Calculated properties

r2SCAN run on H_i defect in amorphous In-Ga-Zn oxide, cation ratio In:Ga:Zn = 2:3:1, defect charge -1, H bridging two In at 1.90 and 1.97 Å, H to nearest O 2.48 Å (remark: a learned potential made the glass; this method's wavenumbers just missed their lab check) finished: harmonic ν_max of H = 1279 1/cm, QB(H) = -0.43 e
r2SCAN run on V_O–H complex with a single H in a-InGaZnO₄ (quenched at 270 K/ps), Zn–H–In bridge in charge state +1, Zn–H 1.69 Å, H–In 1.92 Å, min. H···O separation 2.84 Å (remark: a learned potential made the glass; this method's wavenumbers just missed their lab check) finished: harmonic ν_max of H = 1420 1/cm, QB(H) = -0.43 e